Calculated properties

DFT-PBE predicts that CsCdF2I [Pmmm] (+1% biaxial strain in the (001) plane) has a hole effective mass (harmonic mean over directions) of 0.753 m_0, a strain energy Es of 0.843 meV atom⁻¹ and a direction-averaged in-plane stress σip (positive for tension) of 0.593 GPa.
DFT-PBEsol predicts that GaY2N3 [P3m1] (in the In2GaN3 lattice) has a hole effective mass (harmonic mean over directions) of 2.252 m_0.
vdW-DF-cx predicts that SnHfPb2O6 [Pmm2] (remark: doubtful) has a hole effective mass (harmonic mean over directions) of 0.689 m_0.
PBEsol+U gives TiSnPb2O6 [Pm] a hole effective mass (harmonic mean over directions) of 0.717 m_0.
SCAN gives Hf5SiN8 [F-43m] a hole effective mass (harmonic mean over directions) of 0.709 m_0.
DFT-r2SCAN predicts that HfGeSi2O8 [P2] (remark: doubtful) has a hole effective mass (harmonic mean over directions) of 2.126 m_0.
DFT (LDA) predicts that a 2D form of Sn3SO6 (in the Pb3SO6 lattice) has a hole effective mass (harmonic mean over directions) of 1.085 m_0.
RPBE gives Ca2SbF [P4/mmm] a hole effective mass (harmonic mean over directions) of 0.105 m_0, a Hill shear modulus of 30.27 GPa, a VRH Young's modulus of 74.38 GPa, an elastic constant C11 of 83.25 GPa and an elastic constant C12 of 42.35 GPa.
RPBE gives Sb2AlAs3 [P3m1] (remark: doubtful: it relaxed to a cell whose proportions differ from the given one's by over 8%) a hole effective mass (harmonic mean over directions) of 0.774 m_0.
PBE+D3 gives BiLiF4 [R-3m] (remark: doubtful) a hole effective mass (harmonic mean over directions) of 5.359 m_0.
PBE+D3 predicts that GeSiS4 [I-4] has a hole effective mass (harmonic mean over directions) of 1.262 m_0.
DFT-PBEsol gives Ge3SiO8 [C2/m] a hole effective mass (harmonic mean over directions) of 1.277 m_0.